AuAg5Zn6 in C2/m was studied in HSE06 (remark: doubtful: it includes the strain energy of another functional's geometry), where its E_f equals -0.10 eV per atom.

intermetallic Pt8Ag in P-31m was studied in MS1 (remark: doubtful: it includes the strain energy of another functional's geometry), where its E_f equals 0.04 eV per atom.

Within r²SCAN+SOC, intermetallic SrZn2Sn2 in P21/m is found to have an E_f of -0.40 eV per atom.

Within LDA, Ru3Ir in P63/mmc (remark: doubtful: it includes the strain energy of another functional's geometry) is found to have an E_f of -0.04 eV per atom.

Within AM05, magnesium zinc oxide (MgZn2O3) in P-3m1 (remark: doubtful: it includes the strain energy of another functional's geometry) is found to have an E_f of -1.87 eV per atom.

intermetallic Pt5Cu4 in I4/mmm was studied in r²SCAN+SOC (remark: doubtful: it includes the strain energy of another functional's geometry), where its E_f equals -0.11 eV per atom.

Within vdW-DF, Co2Al5 in P63/mmc (remark: doubtful: it includes the strain energy of another functional's geometry) is found to have an E_f of -0.44 eV per atom. Measurements on it find a formation enthalpy of -70 kcal/mol (298 K).

La3RhZn3Sn2 in P-62m was studied in PBEsol, where its E_f equals -0.63 eV per atom.

Nb3Br8 in P-3m1 was studied in r²SCAN+D3(BJ), where its E_f equals -1.30 eV per atom.

Within r2SCAN, intermetallic Mn3RuIn4Sn4 in P4 (remark: doubtful: it includes the strain energy of another functional's geometry) is found to have an E_f of -0.04 eV per atom.

intermetallic Co2Pt2Cu in Imm2 was studied in PBEsol, where its E_f equals 0.01 eV per atom.

barium copper nitride (Ba2CuN2) in I4/mmm was studied in SevenNet-l3i5 (machine-learned potential), where its E_f equals -0.35 eV per atom.

Within r²SCAN+rVV10, FeCoPI in Pmm2 is found to have an E_f of 0.10 eV per atom.

Within HSE06, intermetallic Ni4Cu3Al7 in Amm2 is found to have an E_f of -0.52 eV per atom.

Within HSE06, BaPd5Au7 in Imm2 (remark: doubtful: it includes the strain energy of another functional's geometry) is found to have an E_f of -0.28 eV per atom.

PbAt2 in P63mc was studied in rVV10, where its E_f equals -0.69 eV per atom.